crystal, case, functional, remark, result
"In-Ga-Zn oxide (amorphous, 1:2:1 metal atomic ratio)", "O atom (bonded to 2 Ga and 1 Zn at 1.82 to 2.07 Å), quenched sample no. 1, free of defects", LAK on r2SCAN geometries, such values missed their lab check; a learned potential made the glass, ¹⁷O quadrupolar coupling constant C_Q 5.21 MHz
"BPSG (Si28B6P4O75 model, Si:B:P = 14:3:2)", "reaction B-O + H2 → B-H + H-O of one molecule with one B-O bond, at one 1.36 Å bond picked for a low product, with the attacked B bonded to 3 O, and the leaving O to 1 B and 1 Si at an angle of 149° to the bond, before the molecule comes", r2SCAN+rVV10, the glass is a bond-switching model, partial charge of the attacked boron from Bader analysis 2.44 e; Bader charge q(O) of the leaving atom -1.63 e
OH-terminated α-cristobalite SiO2(101) (4.9 single Si-OH per nm²) after uptake of 3.7 HF per nm², "periodic surface cell, 1.63 nm² in area", HSE06//r2SCAN+rVV10, -, "energy of the slab's highest occupied electronic state, with the vacuum level at zero -9.10 eV; vacuum-aligned CBM energy of the slab -1.66 eV"
sinoite (Si2N2O), "N_{O}-H_{i}, charge +1, spin 1/2, about Cs symmetry, nucleus: N with 1 H at 1.03 Å and 2 Si at 1.78 Å, part of the defect and with the most spin", r2SCAN on HSE06 geometries, in a test radical the isotropic part was over 25% off the all-electron value, ¹⁴N isotropic hyperfine coupling constant 30.8 MHz; b(¹⁴N) in A∥ = a + 2b 26.7 MHz